{"formula": "Mn₂P₂S₇", "sg": "C2, no. 5", "xc": "r2SCAN", "rms displacement at 298 K (S, a) [Å]": 0.134, "rms displacement at 298 K (S, b) [Å]": 0.129, "rms displacement at 298 K (S, c) [Å]": 0.129}